Calculated properties

crystal & case & functional & remark & classical activation energy for hole capture at charge -1, from the CC diagram [eV] \\
\hline
bixbyite Sc$_2$O$_3$ & interstitial H atom, net spin moment: 1 μB for charge 0, 0 μB for charge -1 & HISS & one charge is never the lowest (negative U); from an extrapolated curve; such barriers missed their lab check, and real ones can be far lower & 0.25 \\